{"compound": "bare Pt(111) slab", "system": "reaction HfCl4 → HfCl3* + Cl* at a full inhibitor layer of (dimethylamino)trimethylsilane (bound by SiMe3(NMe2) → SiC5H14N* + ½ H2; 1.8 per nm²), 1.67 nm² cell, gas at 10 Pa", "method": "transition-state theory on rev-vdW-DF2//r2SCAN+rVV10", "remark": "not checked against measurements; from a constrained structure, not a true saddle; the inhibitors move aside, over an unknown barrier; the top may be a constrained point on the way into the layer; with estimated vibrations", "activation energy of the reaction from the adsorbed state, from the local Arrhenius slope at 250 °C [eV]": 0.44, "log10 of the forward rate constant from the adsorbed state (s⁻¹) at 250 °C": 7.9, "base-10 logarithm of the reverse rate coefficient in s⁻¹ at 250 °C": 3.4, "log10 of forward reaction events per site per second at 250 °C, disregarding the reverse reaction": -1.7}
{"compound": "bare Ru(0001)", "system": "reaction C4H10N* + H2O → BuNH2 + OH* at a full inhibitor layer of butylamine (bound by BuNH2 → C4H10N* + ½ H2; 2.5 per nm²), 1.57 nm² cell, gas at 10 Pa", "method": "transition-state theory on r2SCAN+rVV10", "remark": "this method missed its lab check on layers' densities and losses; a higher saddle may lie on the way", "activation energy of the reaction from the adsorbed state, from the local Arrhenius slope at 250 °C [eV]": 0.71, "log10 of the attempt frequency for reaction from the adsorbed state in s⁻¹ at 250 °C": 11.3, "log10 of the forward rate constant from the adsorbed state (s⁻¹) at 250 °C": 4.4, "base-10 logarithm of the reverse rate coefficient in s⁻¹ at 250 °C": 2.1, "log10 of the reactive sticking coefficient at 250 °C": -5.1}
{"compound": "amorphous WO3 with 4.1 OH per nm² (a model of tungsten's native oxide)", "system": "reaction O-H* + Ru(tmm)(CO)3 → O-Ru(CO)3(tmm·H)* (Ru(tmm)(CO)3 = tricarbonyl(trimethylenemethane)ruthenium) at a full inhibitor layer of trimethoxy(propyl)silane (bound by Si(nPr)(OMe)3 + H* → SiC5H13O2* + CH4O; 2.0 per nm²), less one molecule per cell,, 1.46 nm² cell, gas at 10 Pa", "method": "transition-state theory on r2SCAN+rVV10", "remark": "not checked against measurements; an unconfirmed saddle; one patch of a glass that a learned potential made; with estimated vibrations", "activation energy of the reaction from the adsorbed state, from the local Arrhenius slope at 250 °C [eV]": 0.86, "log10 of the attempt frequency for reaction from the adsorbed state in s⁻¹ at 250 °C": 12.7, "log10 of the forward rate constant from the adsorbed state (s⁻¹) at 250 °C": 4.4, "base-10 logarithm of the reverse rate coefficient in s⁻¹ at 250 °C": 6.8, "log10 of forward reaction events per site per second at 250 °C, disregarding the reverse reaction": -2.2}
{"compound": "H-terminated Ge(100)-(2×1), one H per surface dimer atom", "system": "reaction BuSH → SBu* + H* (by S-H scission; BuSH = butanethiol), 1.28 nm² cell, gas at 10 Pa", "method": "transition-state theory on ωB97M-V//r2SCAN+rVV10", "remark": "r2SCAN+rVV10 missed its lab check on sticking probabilities", "activation energy of the reaction from the adsorbed state, from the local Arrhenius slope at 250 °C [eV]": 1.57, "log10 of the forward rate constant from the adsorbed state (s⁻¹) at 250 °C": -2.9, "base-10 logarithm of the reverse rate coefficient in s⁻¹ at 250 °C": -2.4, "log10 of forward reaction events per site per second at 250 °C, disregarding the reverse reaction": -11.4}